Calculated properties

clean monoclinic ZrO₂(1̄11) slab, surface Zr atom (bonded to 6 O, and to N of the adsorbate; 1.1 Å below the adsorbate-free surface's top heavy atom) beside intact adsorbed aniline, adsorbate coverage of 0.75 per nm² by r2SCAN ΔSCF on r2SCAN+rVV10 geometries (remark: its lab check passed, but had no case like this; its calibration, in a metal, may not carry over; less sure for a transition metal in a compound) => core-level Zr 3d5/2 binding energy (from the vacuum level of the adsorbate-free surface, calibrated to one measured line) 186.82 eV